First-principles data

compound  space group  system  theory  remark  result
low-quartz SiO₂ (0001) surface covered with geminal silanols at 9.7 OH groups per nm²  -  etch step (*O)2SiF2 + HCl(g) + H2O(g) → (*O)SiClF2 + *OH + H2O(g) (HCl breaking the Si-O back bond, with H2O as the proton's relay), 1.44 nm² cell  HSE06-D3(BJ)//r2SCAN+rVV10 with a CCSD(T) cluster correction  r2SCAN+rVV10 missed its lab check on barriers; a higher saddle may lie on the way; a lower adsorbed state, with the proton already passed, may exist; the saddle covers only a later part of the step  activation energy from the adsorbed state 1.69 eV
step in which adsorbed CH₃CH(CH₃)NC(CH₃)O and adsorbed O react to give adsorbed CH₃C(CH₃)NC(CH₃)O and adsorbed OH on Cu(111)  -  -  rev-vdW-DF2  not checked against measurements  reaction energy relative to isolated adsorbed species, without coadsorbate interactions 0.29 eV
a-HfO₂ with an OH site density of 6.7 sites/nm²  -  reaction C3H9OSi* + H2O → C3H10OSi + OH* at a full inhibitor layer of (diethylamino)trimethylsilane (bound by SiMe3(NEt2) + H* → SiC3H9* + C4H11N; 2.5 per nm²), 1.19 nm² cell, gas at 10 Pa  transition-state theory on rev-vdW-DF2//r2SCAN+rVV10  r2SCAN+rVV10 missed its lab check on layers' densities and losses; one patch of a glass that a learned potential made; the loss may only thin the layer  log10 of the net rate per site in s⁻¹ at 150 °C, for this reaction in the absence of competing ones -0.6; log10 of the net rate per site in s⁻¹ at 250 °C, for this reaction in the absence of competing ones -0.4; log10 of the net rate per site in s⁻¹ at 350 °C, for this reaction in the absence of competing ones -0.2; log10 of the net rate per site in s⁻¹ at 450 °C, for this reaction in the absence of competing ones -0.1
NiSi  Pnma  randomly placed interstitial H atoms, 12.0 per 100 lattice sites  LDA on PBEsol geometries  -  Fermi-level DOS per atom 0.31 states/(eV atom)
initially adsorbate-free anatase TiO₂(101) with 5.2 × 10¹⁴ O atoms/cm² replaced, 2 Cl for each O  -  1.16 nm² cell  r2SCAN+rVV10  -  valence band edge of the slab, referenced to the vacuum level -8.18 eV; LUMO energy of the slab with respect to the vacuum level -6.39 eV
sinoite (Si₂ON₂)  -  F at the N position (F_N), in the growth that favours it most, with chemical potentials relative to the elements of -4.26 eV for F and -2.29 eV for N  r2SCAN with HSE06 band edges  an unsure finite-size correction; not checked against measurements  energy of formation for net charge -3 with the electron chemical potential at the VBM 20.34 eV
In-Ga-Zn oxide (amorphous, 4:2:3 metal atomic ratio)  -  12 O atoms (those within 4 Å of the defect) at an O vacancy holding one H (charge +1; as H on metal; the missing O was bonded to 1 In, 1 Ga and 2 Zn; nearest metals Zn at 1.8 Å, Zn at 2.1 Å, In at 2.5 Å, Ga at 2.9 Å and Zn at 3.4 Å)  r²SCAN  not checked against measurements; a learned potential made the glass; without the cell's charged background, about 0.2 eV higher per unit of positive charge  average initial-state O 1s BE shift vs. the same atoms in the defect-free cell 0.08 eV
clean (101̄0) surface of AlN  -  reaction Ge (adatom) + Al (top layer) → Ge (top layer) + Al (adatom) (an adatom's exchange into the top layer), 1.23 nm² cell  transition-state theory on HSE06-D3(BJ)//r2SCAN+rVV10  not checked against measurements  log10(k/s⁻¹) at 1100 °C 3.7; log10(k/s⁻¹) at 1350 °C 5.1; log10(k/s⁻¹) at 1600 °C 6.2
the reaction CH3C(CH2)CH3* → CH3C(CH2)CH2* + H* on Ru/Si-terminated CsCl-type RuSi(110)  -  -  harmonic transition-state theory on r2SCAN+rVV10//rev-vdW-DF2  the same calculation in rev-vdW-DF2 missed its lab check on barriers  log10 of the forward rate constant in s⁻¹ at 200 °C 4.2; log10 of the forward rate constant in s⁻¹ at 300 °C 5.6; log10 of the forward rate constant in s⁻¹ at 400 °C 6.6; log₁₀(k_−1/s⁻¹), reverse step, per site with θ = 1 for each reacting adsorbate, T = 300 °C 5.8; log10 of the reactive sticking probability at 300 °C -3.8
InGaZnO₄ (amorphous, quench rate = 270 K/ps)  -  O atom (bonded to 3 In; 2.98 Å from the defect) at an O vacancy (charge 0; the missing O was bonded to 2 In and 2 Zn; nearest metals Zn at 1.5 Å, Zn at 1.9 Å, In at 1.9 Å, In at 2.4 Å and Ga at 3.5 Å)  r²SCAN  such values missed their lab check; a learned potential made the glass  ¹⁷O quadrupolar coupling constant C_Q 6.53 MHz; quadrupolar asymmetry 0.45
Si replacing Hf in the TiN(001)/m-HfO₂(010)/TiN(001) stack with 3.7 additional O per square nanometre  -  3.6 Å from the electrode's outer plane at interface 1, in the monoclinic HfO2, at a site bonded to 6 O, 9.4×10¹³ per cm²  PBEsol  one site in one model; includes a wider rearrangement of the stack; not checked against measurements  formation energy at the electrode Fermi level, referenced to Si and hcp Hf 2.52 eV
an O vacancy in amorphous In-Ga-Zn oxide (In:Ga:Zn = 2:1:3)  -  162-atom sample no. 7, Fermi level at the conduction band minimum, against ½O2  HISS  a learned potential made the glass; not checked against measurements  formation energy of the most stable site plus percolation barrier for migration, charge +2 4.87 eV
amorphous In-Ga-Zn oxide (In:Ga:Zn = 1:1:2)  -  O atom (bonded to 1 In, 1 Ga and 2 Zn at 1.91 to 2.15 Å) (the higher in coupling of 2 such), defect-free, quenched sample 4  r²SCAN  such values missed their lab check; a learned potential made the glass  ¹⁷O quadrupolar coupling constant C_Q 2.45 MHz; quadrupolar asymmetry 0.76
gas-phase dissociation SbH2Et → SbH2 + C2H5  -  -  r2SCAN-D4//ωB97X-D3(BJ)  not checked against measurements  dissociation energy at 0 K 2.02 eV
cell of 16 MgO formula units in the NaCl structure with 1 Be substituting for Mg  -  (111) film clamped to the lattice of VN, space group Cm, pseudocubic axes a ≤ b ≤ c, single domain at 0 K and fixed strain  r2SCAN+rVV10 with PBEsol's Born charges and ε∞  not checked against measurements; r2SCAN+rVV10 misses the rise in permittivity seen in real (Be,Mg)O films  ΔD/(ε0 ΔE) normal to the film between E = ±1 MV/cm 9.91; field-induced polarization perpendicular to the film at 1 MV/cm, for the stiffer field polarity 0.79 μC/cm²; out-of-plane energy storage density at 1 MV/cm (stiffer polarity) 0.39 J/cm³
Si(001)-2x1 with a chemisorbed H layer  -  band of the bend of GeH bonded to Ge and two Si (4 modes per cell) at the reacting site after the step H* + H* → H2(g) (with one atom from each of two neighbouring top atoms that aren't dimerised (GeH-H and GeH-H); each site atom also has an outer H), 2.4 nm² cell  r2SCAN+rVV10  the product may have lower forms  intensity-weighted mean harmonic frequency 569 cm-1; harmonic frequency ω of the deuterated analog (D for H) 406 cm-1
beta-Ga2O3  C2/m  In on Ga's site, octahedral Ga site, neutral, 1e20 defects/cm³, averaged over directions  PBEsol (partly with r2SCAN force constants) + T-matrix and Boltzmann transport  the same calculation in r2SCAN missed its lab check  κL at 200 K 24.6 W/(m·K); κL at 400 K 11.4 W/(m·K); κL at 600 K 7.50 W/(m·K)
gas-phase reaction CH3C(O)OH + cyclo[CH2SiH2CH2SiH2] → CH3SiH2CH2SiH2OC(CH3)O  -  second reactant: a molecular model of a carbosilane ring of two Si; surface modeled: a low-k organosilicate  PW6B95-D3(BJ)//ωB97X-D3(BJ)  not checked against measurements  ΔrH(298 K) -168.5 kJ mol⁻¹
one Cr atom on free-standing monolayer 1H-TaS2 with one S vacancy in the upper face  -  where it lands from above, in a periodic sheet of 47 atoms  rev-vdW-DF2  -  vacuum level on the atom's side minus Fermi level 5.66 eV
t-HfO₂ (101) slab in vacuum (P42/nmc, 6 cation layers)  -  indexed on a 3.6 × 3.6 × 5.2 Å cell, bare, doped with 2 Gd for Hf and 1 O vacancy per 45 Å² cell, dopants in the outermost cation layer  LDA on r2SCAN+rVV10 geometries  not checked against measurements; the doped film is only metastable  energy of solution of bixbyite Gd₂O₃ with formation of monoclinic HfO₂ -0.960 eV per Gd; Δ(E_vac,near − E_vac,far) on doping (faces near to and far from the dopants) -0.18 eV
InAs (F-43m) with Si replacing 3.7% of the In atoms (6.6×10²⁰ cm⁻³)  -  periodic array of neutral dopants, at the undoped r2SCAN+rVV10 lattice, no spin-orbit coupling  TASK on r2SCAN geometries  the same calculation in HSE06 missed its lab check; the sampled k-points may miss some valleys  conduction-electron optical mass m_opt 0.284 m_e; bare plasma frequency ωp 1.79 eV
In-Ga-Zn oxide (amorphous, 1:1:4 metal atomic ratio)  -  Zn atom (bonded to 4 O; 3.64 Å from the defect) at an O vacancy holding one H (charge -1; as H on metal; the missing O was bonded to 1 Ga and 3 Zn; nearest metals Ga at 1.7 Å, Zn at 2.0 Å, Zn at 2.5 Å, Zn at 2.6 Å and Zn at 3.3 Å)  HSE06 on r2SCAN geometries  such values missed their lab check; a learned potential made the glass; it may ionize in a larger cell; metals trap two of the electrons, and in HSE06 such forms are almost never as stable as charge +1; includes a lasting rearrangement of the glass; the sign means little, as η is near 1  zinc-67 quadrupolar coupling C_Q 12.0 MHz
amorphous In-Ga-Zn oxide (In:Ga:Zn = 10:1:1)  -  O atom (bonded to 4 In at 2.17 to 2.41 Å), defect-free, quenched sample 2  LAK on r2SCAN geometries  such values missed their lab check; a learned potential made the glass  ¹⁷O quadrupolar coupling constant C_Q -2.57 MHz
the reaction Al(CH3CH(CH2)CH3)Cl* → Al(CH3CH(CH2)CH3)* + Cl* on Al/Ni-terminated NiAl(110)  -  -  rev-vdW-DF2  this method missed its lab check; no saddle was found on the path; the top lies below the separated reactants or products  energy of the highest point on the proposed path relative to the adsorbed reactant 0.42 eV
GaN  -  H–vacancy complex (Hᵢ–V_N), charge +1, spin 1/2, about Cs symmetry, nucleus: Ga with 4 N at 1.94 to 1.95 Å, 3.12 Å from the atom with the most spin, mean of 2 alike  PBEsol on HSE06 geometries  this charge is never the stable one  integrated spin magnetization in the atom's Voronoi volume 0.008 electrons
step in which adsorbed CH₃CH(CH)NC(CH₃)O and adsorbed O react to give adsorbed CH₃CH(C)NC(CH₃)O and adsorbed OH on Co(0001)  -  -  harmonic transition-state theory on r2SCAN+rVV10//rev-vdW-DF2  the same calculation in rev-vdW-DF2 missed its lab check on barriers; its magnetic state may differ from rev-vdW-DF2's  base-10 logarithm of the per-site forward rate constant in s⁻¹ at 200 °C and unit coverages -0.7; base-10 logarithm of the per-site forward rate constant in s⁻¹ at 300 °C and unit coverages 1.8; base-10 logarithm of the per-site forward rate constant in s⁻¹ at 400 °C and unit coverages 3.5; log₁₀(k_−1/s⁻¹), reverse step, per site with θ = 1 for each reacting adsorbate, T = 300 °C 3.3
amorphous Si3N4 with 4.3 NH2 and 4.3 NH per nm²  -  reaction N-H* + MoCl5 → N-MoCl4* + HCl, 1.16 nm² cell, gas at 10 Pa  transition-state theory on rev-vdW-DF2//r2SCAN+rVV10  this method missed its lab check on sticking probabilities; its edge-sharing tetrahedra may be unusually reactive; one patch of a glass that a learned potential made; the slab has a lower form  log10 of the probability of reaction per gas-surface collision at 250 °C 0.0
initially bare wurtzite ZnO(10-10), after replacing 3.0 O per nm² by 2 Br each  -  reaction O(surface) + Br2(g) → 2 Br(surface) + 1/2 O2(g), 1.34 nm² cell  HSE06//r2SCAN+rVV10  not checked against measurements; a rebuilt layer, which a real surface needn't reach  mean energy of reaction for building up this coverage from zero -0.97 eV
free pair of neutral cadmium and thallium atoms  -  lowest electronic state found, relative to the separate atoms  scalar-relativistic Hartree-Fock  not checked against measurements; lacks spin-orbit coupling, which matters here  two-body interaction energy at 2 Å separation 6.167 eV; two-body interaction energy at 2.2 Å separation 2.952 eV; two-body interaction energy at 2.4 Å separation 1.428 eV; two-body interaction energy at 2.6 Å separation 0.693 eV; two-body interaction energy at 2.8 Å separation 0.335 eV
single Pb atom on freestanding 1H-WSe₂ monolayer with one Se vacancy in the top Se layer  -  -  r2SCAN+rVV10  not checked against measurements  Ea for penetration of the sheet from above, from the landing site 7.19 eV; bottom-to-top penetration barrier (Eb) from the as-landed adsorbed state 5.09 eV
Si0.5Ge0.5(100)-(2×1), with one H on each dimer atom versus amorphous HfO2 with 6.7 OH per nm²  -  initial uptake of tetrakis(dimethylamido)hafnium after the inhibitor (dimethylamino)trimethylsilane (100 Pa; a layer with a one-molecule gap in each cell wherever it stays), precursor at 10 Pa  transition-state theory on optB88-vdW//r2SCAN+rVV10 (no better than guessing on published processes)  r2SCAN+rVV10 missed its lab check on sticking probabilities; first steps on ideal surfaces, not a film's selectivity; one patch of a glass that a learned potential made; this approach missed its lab check on selectivity; uptake on H-terminated SiGe may be too low; uptake on HfO2 is rough  log10 of the uptake rate on H-terminated SiGe over that on HfO2 (150 °C) -0.7; log10 of the uptake rate on H-terminated SiGe over that on HfO2 (250 °C) -1.6
ZrO₂ (polar orthorhombic, No. 29) doped with Lu and Nb on 6.25% and 6.25% of the cation sites respectively  -  stress-free, one quasi-random Zr28Lu2Nb2O64 cell  HSE06  not checked against measurements  calculated Eg (counting any defect levels) 4.8 eV